First-principles data

Within r²SCAN, wurtzite ZnO with 4.17% Cd on the cation sublattice (stress-free, one quasi-random Zn46Cd2O48 cell, lowest unconstrained path found for polarization reversal in 48 formula units) (remark: not checked against measurements) is found to have a ferroelectric switching barrier of 58.9 meV per formula unit.

Within PBEsol, zinc- and vanadium-codoped wurtzite AlN, with 8.33% and 4.17% of cation sites occupied, respectively (stress-free, one quasi-random Al42Zn4V2N48 cell, uniform polarization reversal through the layered hexagonal structure) (remark: not checked against measurements) is found to have a ferroelectric switching barrier of 184.0 meV per formula unit, a reaction energy of polarization switching, E_final − E_initial, without dopant rearrangement of 3.7 meV per formula unit and a Ps = ΔP/2 along the c axis of 132.8 μC/cm2.

6.25 cat% Y-doped polar orthorhombic ZrO₂ (Pca21) with charge-compensating vacancies on 1.56% of the oxygen sites and dopants sequentially filling neighboring cation layers perpendicular to the c axis (stress-free, Zr30Y2O63 cell, lowest unconstrained path found for polarization reversal in 32 formula units) was studied in PBEsol (remark: not checked against measurements), where its ferroelectric switching barrier equals 15.2 meV per formula unit.

wurtzite ZnO with 4.17% Be on the cation sublattice (stress-free, one quasi-random Zn46Be2O48 cell, lowest unconstrained path found for polarization reversal in 48 formula units) was studied in PBEsol (remark: not checked against measurements), where its ferroelectric switching barrier equals 54.9 meV per formula unit.

polar orthorhombic (Pca21) Hf0.5Zr0.5O2 with La on 6.25% of the cation sites and compensating vacancies on 1.56% of the O sites ((111) film at -3% biaxial strain, one quasi-random Hf15Zr15La2O63 cell, uniform polarization reversal with oxygen crossing the cation planes, through Pbcm) was studied in HSE06 on r2SCAN+rVV10 geometries (remark: not checked against measurements), where its ferroelectric switching barrier equals 141.1 meV per formula unit.

Within r2SCAN+rVV10, Sr-substituted polar orthorhombic HfO₂ with Sr on 3.12% of cation sites and 1.56% of the O sites vacant to compensate it ((111) film at 0% biaxial strain, one quasi-random Hf31SrO63 cell, uniform polarization reversal with the polar and spacer layers swapping roles) (remark: not checked against measurements; another path to the same state is lower) is found to have a ferroelectric switching barrier of 92.3 meV per formula unit.

wurtzite Ga₀.₇₅Sc₀.₂₅N with 12.5% Lu on the cation sublattice (stress-free, one quasi-random Ga30Sc12Lu6N48 cell, lowest unconstrained path found for polarization reversal in 48 formula units) was studied in r²SCAN (remark: not checked against measurements), where its ferroelectric switching barrier equals 71.0 meV per formula unit.

Within PBEsol, lithium- and titanium-codoped wurtzite AlN, with 4.17% and 8.33% of cation sites occupied, respectively (stress-free, one quasi-random Al42Ti4Li2N48 cell, lowest unconstrained path found for polarization reversal in 48 formula units) (remark: not checked against measurements) is found to have a ferroelectric switching barrier of 67.5 meV per formula unit.